Simulation summary

substitutional Cl on Al sites at the NiAl(110)/3C-SiC(111) interface (Si-terminated SiC), area per solute 1.16 nm², supercell with 10:14 surface cells, rotation angle 10.9°, in-plane strains in SiC of 1.4% and -0.6%; r2SCAN (remark: not checked against measurements; an idealized interface, with no sites tried inside the SiC; includes a transfer of charge that parted faces wouldn't have); free-surface segregation energy from a substitutional site in bulk NiAl (negative if bound) (solute on the SiC fracture surface): -4.97 eV